Rh2ZnIn2 (space group P4/mbm), (100) surface, 13.0 Å film by HSE06 hybrid DFT => work function 4.2 eV